According to r2SCAN, harmonic, Ag2Ga2TeS3 (C2) has a lowest optical phonon at Γ (negative if imaginary) by r2SCAN of 24 cm⁻¹, a highest phonon at Γ without the LO shift by r2SCAN of 343 cm⁻¹, a lowest phonon among the waves that double the cell (negative if imaginary) by r2SCAN of 23 cm⁻¹, a most imaginary phonon (negative, or 0 if there is none) by r2SCAN of 0 cm⁻¹, a top of the phonon spectrum by r2SCAN of 371 cm⁻¹ and a mean phonon frequency by r2SCAN of 170 cm⁻¹. According to r2SCAN meta-GGA, a (001)-oriented surface of PbNbHf₂ (P4/mmm) has an adsorption energy of CO by r2SCAN of -3.42 eV. According to r2SCAN+U, a (010)-oriented surface of wolframite-type MoMgO₄ has an adsorption energy of H2O on a metal or metalloid ion of -0.89 eV, an adsorption energy of CO on a metal or metalloid ion of -0.31 eV and an adsorption energy of CO on a metal or metalloid ion less that of H2O of 0.58 eV. According to HSEsol, Si₂BP (I4̄2d) has a calculated least direct gap of 0.85 eV, a density of 2.72 g/cm³ and an energy above competing phases of 46 meV/atom. According to DD-RSH-CAM with spin-orbit coupling, NaTaS2 (P63/mmc) has a calculated band gap of 1.06 eV. According to r2SCAN meta-GGA, jeppeite (Ti₆K₂O₁₃) (C2/m) has a depth of the self-trapped electron's level of 0.77 eV, an electron self-trapping energy of 0.33 eV and a depth of the level of an electron self-trapped on Ti of 0.77 eV. According to the study of doping limits (r2SCAN, against HSE06's band edges), GaNaCs₂P₂ (Ibam) has a n-type doping limit below the conduction-band bottom of 0.28 eV, a p-type doping limit above the valence-band top of 0.08 eV and a higher doping limit of 0.28 eV. According to r2SCAN meta-GGA, a (101)-oriented surface of Pt₂CaGe₂ (P4/nmm) has a work function of 3.29 eV.